First-principles data

ruthenium metal (Ru) [Fm-3m], under a constant hydrostatic pressure of 8 GPa, in tension along [111], other stresses relaxed, stress and strain counted from the hydrostatic state / DFT (r2SCAN) / d(Ru–Ru) (most elongated Ru–Ru bond, tensile strain ε = 0%) 2.656 Å / d(Ru–Ru) (most elongated Ru–Ru bond, tensile strain ε = 1%) 2.672 Å / d(Ru–Ru) (most elongated Ru–Ru bond, tensile strain ε = 2.5%) 2.696 Å